Simulation summary

Cl-terminated (-111) surface of monoclinic HfO2 with 9.2 Cl atoms per nm², reaction Hf* + 4 Cl* + CH3OH(g) → Hf vacancy + HfCl3(OCH3)(g) + HCl(g) at a top Hf atom (originally bonded to 4 O and 3 Cl), cell area 1.31 nm² by r2SCAN+rVV10 (remark: this method missed its lab check on which materials etch; includes the strain of a crowded layer; may include a rearrangement of the surface) → overall reaction energy per atom removed 1.56 eV